Computed values

Crystal, System, Functional, Remark, ¹⁷O quadrupolar coupling constant C_Q [MHz], Asymmetry parameter of the nuclear quadrupole interaction
amorphous InGaZnO4 of low density (5.53 g/cm³), "O atom (bonded to 1 In, 1 Ga and 2 Zn; 3.45 Å from the defect) at an O vacancy holding one H (charge -1; as H on metal; the missing O was bonded to 2 In and 1 Ga; nearest metals In at 1.4 Å, In at 2.1 Å, Ga at 2.7 Å, Ga at 3.2 Å and Zn at 3.2 Å)", DFT (r2SCAN), "such values missed their lab check; a learned potential made the glass; it may ionize in a larger cell; metals trap two of the electrons, and in HSE06 such forms are almost never as stable as charge +1", 3.20, 0.62